Calculated properties

HfO2 (Pca21), Ti on Hf's site next to interstitial H, charge -2, spin 1/2, about C1 symmetry, nucleus: Hf with 7 O at 2.05 to 2.29 Å, 3.39 Å from the atom with the most spin | DD-PBE0 on HSE06 geometries (remark: hardly checked against measurements for such a metal; the electron may be partly the host's own; the isotropic part lacks core polarization) | isotropic ¹⁷⁷Hf hyperfine coupling a 5.96 MHz | axial ¹⁷⁷Hf hyperfine coupling b (A∥ = a + 2b) 0.23 MHz